Calculated properties

formula & symmetry & functional & incompressibility [GPa] \\
\hline
Pd2TeSe & #187 & r2SCAN meta-GGA & 112 \\
InPb2Bi & P4/mmm & r2SCAN+rVV10 & 47 \\
La2Cu2O5 & #62 & r2SCAN+U & 109 \\
LaIr4Ge3P9 & #146 & r2SCAN meta-GGA & 169 \\
SrDyAlO4 & #107 & r2SCAN meta-GGA & 171 \\
Nb2V3Al & #166 & GGA-PBEsol & 183 \\
PdO2 & Fd-3m & r2SCAN meta-GGA & 89 \\
Ba4PdAs2 & #9 & r2SCAN+rVV10 & 32 \\
Zr2Sn & #194 & GGA-PBEsol & 117 \\
PbCdSiSe4 & #43 & r2SCAN+rVV10 & 33 \\
NaAlTe2 & #2 & r2SCAN meta-GGA & 19 \\
Be4GeTe5 & P3m1 & r2SCAN+rVV10 & 55 \\
Po3Se4 & #15 & r2SCAN+rVV10 & 32 \\
Ra6BaIr2Te2 & #164 & r2SCAN+rVV10 & 17 \\
Ti2Be3Si & #166 & r2SCAN meta-GGA & 146 \\
Sc3HfIr8Al4 & #221 & r2SCAN meta-GGA & 217 \\
Zn4B6O12S & #217 & r2SCAN meta-GGA & 192 \\
NaGeSi2As3 & P63 & r2SCAN meta-GGA & 49 \\
Ba2HgF6 & P21/c & r2SCAN meta-GGA & 57 \\
BaSrHgGe & #74 & r2SCAN meta-GGA & 32 \\
Sr2Ir2O7 & #227 & r2SCAN meta-GGA & 172 \\
ScHf2Ir2PtSb3 & #156 & r2SCAN meta-GGA & 152 \\
Cu2Ta4O11 & #20 & r2SCAN+U & 185 \\
CsCu2VTe4 & #5 & r2SCAN+rVV10 & 22 \\